Q: What does r²SCAN+rVV10 give for a substitutional I impurity at the Se site (ISe) in rock-salt PbSe?
A: The QTAIM charge of the I atom with the defect in the +1 charge state is -0.53 e.